Calculated properties

Formula  Symmetry  Case  Theory  Remark  Result
Ir(100) slab, initially bare, with F surface coverage of 10.2 atoms per square nanometre  -  reaction 1/2 F2(g) → F(surface), 1.18 nm² supercell  RPBE//r2SCAN+rVV10  r2SCAN+rVV10 missed its lab check  mean differential reaction energy over the range from zero to this coverage -2.18 eV; ΔEr averaged over the coverage interval starting at 6.8 nm⁻² and ending at this coverage -1.91 eV
gallium zinc oxide (amorphous, 1 Ga per 1 Zn)  -  Zn atom (bonded to 3 O; to 4 O without the defect; 1.78 Å from the defect) at an O vacancy (charge 0; the missing O was bonded to 1 Ga and 3 Zn; nearest metals Zn at 1.6 Å, Ga at 1.6 Å, Zn at 1.8 Å, Ga at 3.0 Å and Zn at 3.0 Å)  DFT (r2SCAN)  not checked against measurements; a learned potential made the glass; with the core hole its sign may differ  Zn 1s XPS binding energy shift (initial-state approximation) referenced to the mean of all Zn sites in the defect-free film 0.60 eV; initial-state Zn 1s core-level binding energy shift relative to the same atom in the defect-free structure 0.58 eV
amorphous In-Ga-Zn oxide (In:Ga:Zn = 3:1:1)  -  O atom (bonded to 3 In; 3.35 Å from the defect) at an O vacancy holding two H (charge +2; as one H on metal and a hydroxyl; the missing O was bonded to 3 In and 1 Zn; nearest metals In at 2.1 Å, In at 2.2 Å, Zn at 2.7 Å, In at 2.7 Å and Zn at 2.9 Å)  DFT (r2SCAN)  such values missed their lab check; a learned potential made the glass  ¹⁷O quadrupole coupling C_Q (eQV_zz/h) 5.09 MHz; electric field gradient asymmetry parameter 0.53
Al(CH3)2Cl adsorbed on Al-terminated θ-CuAl2(001) precovered with 1.1 iPr-amd per nm²  -  1.83 nm² cell, iPr-amd: N,N'-diisopropylacetamidinate  rev-vdW-DF2  -  shortest Al(adsorbate)–Al(surface) bond length 2.78 angstrom; d(Cl_ads–Al_surf), shortest 2.45 angstrom; maximum Al-C bond length within the adsorbate 1.99 angstrom; r(Al–Cl) within the adsorbate 2.32 angstrom
ligand redistribution WH(O)Cl3(g) + SiH4(g) → WH2(O)Cl2(g) + SiH3Cl(g)  -  -  PBE0-D3(BJ)//ωB97X-D3(BJ) (ωB97X-V for some structures)  not checked against measurements; part of the path wasn't followed, so the barrier may be higher  ΔH‡ (298 K, singlet path, vs. separated reactants) 62.3 kJ mol⁻¹
a-Hf2Si2O5N2  -  reaction Si-N + H2 → Si-H + H-N of one molecule with one Si-N bond, at one 1.68 Å bond picked for a low transition state, with the attacked Si bonded to 2 O and 2 N, and the leaving N to 2 Si and 1 Hf at angles of 121° and 128° to the bond, in the product  r2SCAN+rVV10  a learned potential made the glass; other bonds change too; the attacked bond doesn't fully break  attacked-Si Bader charge 3.15 e; Bader charge on the leaving N atom -1.91 e; net Bader charge on the reacting molecule's attacking H -0.66 e; Bader charge on the transferred H atom 0.47 e
otherwise hydrogen-covered silicon (110) face  -  gain peak (mostly the Ge-H stretch of GeH bonded to two Ge and two Si) in the infrared difference spectrum (after less before, reacting groups only, field normal to the surface, 20 cm-1 line width) of the step GeH3* → GeH* + H2(g) (at two bonded surface atoms (Ge-GeH3 and Ge-H)), 1.3 nm² surface cell  r2SCAN+rVV10  not checked against measurements; the product may have lower forms  IR intensity gain per cell, expressed as a single line of equal peak height 5.3 km/mol
transition state in the aqueous oxidation of the Ge-Ge bond of Ge(GeH3)2(OH)-GeH3 (a cluster model of germanium) by H2SO5  -  3 further explicit waters, etchant at 1 mol/L, its parts already together, one-step oxidation; at this point: 2 Ge-O bonds form, Ge-Ge breaks, O-O breaks and H transfer  B3LYP-D4/C-PCM  -  Ge–Ge distance to the leaving group 2.574 angstrom; absolute value of the imaginary frequency 520 cm⁻¹; interatomic distance r(Ge-O) for the developing bond 2.368 angstrom; angle between the forming bond and the leaving-group bond 61 °
t-phase Hf0.25Zr0.75O2 (P42/nmc) with 12.5% La (cation-site basis) and 3.12% compensating O vacancies (O-site basis)  -  zero stress, one Zr21Hf7La4O62 special quasirandom structure (SQS)  hybrid DFT (HSE06)  not checked against measurements; the tetragonal cell is distorted, and is tetragonal only on average  smallest pseudocubic lattice constant 5.166 angstrom; second-longest pseudocubic lattice parameter 5.180 angstrom; maximum pseudocubic lattice parameter 5.184 angstrom
SeZn  -  point defect Ag_i  DD-RSH-CAM + a hydrogenic model with r2SCAN's band mass  a lower state may be missing; less sure for a partly filled d or f shell; this method missed its lab check  (+/0) thermodynamic transition level above the valence band edge 3.06 eV; (+/0) thermodynamic transition level below the conduction band edge 0.02 eV
bulk HfF4  C2/c  etch reaction HfF4(s) + 4 NH3(g) → Hf(NH2)4(g) + 4 HF(g)  ωB97M-V//r2SCAN+rVV10  only r2SCAN+rVV10 has a lab check's verdict  overall reaction energy per removed atom 7.60 eV
Sr_i in amorphous AlN  -  EF at midgap  DFT (r2SCAN)  not checked against measurements; a learned potential made the glass  preferred charge state 2 e
monoclinic HfO2  -  nearest-neighbor La_Hf–Zr_Hf pair, charge +2, spin 3/2, about C1 symmetry, nucleus: La with 7 O at 2.34 to 2.42 Å, part of the defect, 4.31 Å from the atom with the most spin  hybrid DFT (HSE06)  the isotropic part lacks core polarization  principal ¹³⁹La hyperfine coupling of smallest magnitude 47.3 MHz; principal ¹³⁹La hyperfine coupling of second-largest magnitude 68.7 MHz; eigenvalue of the ¹³⁹La hyperfine interaction tensor with the largest absolute value 86.7 MHz
a free-standing (111) film of 6 cation layers cut from polar orthorhombic (Pca21) ZrO2  -  polar axis c, with 1 × (OH⁻ added on the positive face and H⁺ added on the negative face), doped with 1 Ti for Zr per 46 Å² cell, dopants in the outermost cation layer at the polarization's negative face  r2SCAN on r2SCAN+rVV10 geometries  not checked against measurements  dopant solution energy (rutile TiO2 consumed, monoclinic ZrO2 formed) 0.186 eV per Ti
cubic diamond (C)  -  nearest-neighbor B_C–Be_C pair, charge 0, spin 1/2, about Cs symmetry, nucleus: C with 4 C at 1.53 to 1.56 Å, 2.43 Å from the atom with the most spin  hybrid DFT (HSE06)  probably depends on the cell's size  ¹³C hyperfine tensor eigenvalue with the smallest absolute value 7.29 MHz; principal ¹³C hyperfine coupling constant of intermediate magnitude 7.55 MHz; largest-magnitude principal value of the ¹³C hyperfine tensor 21.6 MHz; core-polarization contribution to the ¹³C isotropic hyperfine coupling constant -5.02 MHz
CTa2  P-3m1  magnesium diffusion via vacancies, replacing tantalum, with a tantalum-site vacancy as its partner  DFT (r2SCAN)  this method missed its lab check  extrinsic diffusion activation energy (fixed vacancy concentration) 3.01 eV